HSE06 run on α-quartz SiO2, complex of a substitutional Zr impurity at the Si site and a H interstitial (Zr_Si–H_i), spin state with total moment 1 μB for defect charge 0 and 0 μB for defect charge -1, metastable form of the defect at charge -1 (remark: one charge is never the lowest (negative U); one vibration describes it poorly; such values missed their lab check) finished: Huang Rhys factor (charge 0, from the geometry of charge -1) = 62, effective phonon energy (charge 0, along the 0/-1 configuration coordinate) = 45 meV, Huang Rhys factor (charge -1, from the geometry of charge 0) = 62, effective phonon energy (charge -1, along the 0/-1 configuration coordinate) = 42 meV, emission width at 0 K (hole capture at charge -1) = 0.53 eV
r2SCAN run on bixbyite In2O3 in Ia-3, Zn on In's site next to a vacancy of In, on the In site with 6 O neighbours at a mean 2.18 Å and the In site with 6 O neighbours at a mean 2.19 Å, net spin 2 μB at charge 0 and 1 μB at charge -1 (remark: one vibration describes it poorly; from an extrapolated curve; such values missed their lab check) finished: Huang Rhys factor (charge -1, from the geometry of charge 0) = 49
HISS run on monoclinic ZrO2 in P21/c, interstitial O, net spin 1 μB at charge +1 and 0 μB at charge 0 (remark: one charge is never the lowest (negative U); one vibration describes it poorly; such values missed their lab check) finished: Huang Rhys factor (charge +1, from the geometry of charge 0) = 52, effective phonon energy (charge +1, along the +1/0 configuration coordinate) = 27 meV, Huang Rhys factor (charge 0, from the geometry of charge +1) = 52, effective phonon energy (charge 0, along the +1/0 configuration coordinate) = 33 meV, emission width at 0 K (electron capture at charge +1) = 0.43 eV
HISS run on HfSiO4 in I41/amd, N on O's site, net spin 0 μB at charge +1 and 1 μB at charge 0 (remark: one charge is never the lowest (negative U); the same atoms are lower as another defect; the spin is unsure; a lower electronic state was found; one vibration describes it poorly; such values missed their lab check) finished: Huang Rhys factor (charge +1, from the geometry of charge 0) = 31, effective phonon energy (charge +1, along the +1/0 configuration coordinate) = 75 meV, Huang Rhys factor (charge 0, from the geometry of charge +1) = 140, effective phonon energy (charge 0, along the +1/0 configuration coordinate) = 37 meV